Within MACE-MPA-0 (machine-learned potential), SrAgO2 (P4/mmm) (remark: without LO-TO splitting) is found to have an ω_max(Γ) of 498 1/cm.
Within rMS-RPBEl, Ni4Cu3 (R3) (constrained to the Pt4Cu3 lattice) is found to have a magnetic moment of 0.35 μB/atom.